Calculated properties

Calculations on rhombohedral Mg<sub>13</sub>AlTe<sub>7</sub>Se<sub>7</sub> (space group R3) with HSEsol yield a cell volume per atom of 29.1 Å³/atom.
With r²SCAN+rVV10, we obtain for rhombohedral PbCd<sub>2</sub>Br<sub>6</sub> (space group R-3m) a calculated energy gap of 2.84 eV.